Simulation summary

At the rSCAN level, CsRbH2Br3Cl in No. 5 (remark: doubtful: it includes the strain energy of another functional's geometry) shows a ΔHf of -1.3 eV/atom.

According to PBEsol, a neutral Hf-on-Ni antisite (site 2 of 3) in CaHf2Ni9 in R-3m (36-atom cell) has a D(E) averaged from about 0.4 eV below to about 0.4 eV above EF of 0.863 states/eV per atom, a net spin magnetic moment per cell of 0.000 Bohr magnetons and a largest single-site spin moment (m_max) of 0.000 Bohr magnetons.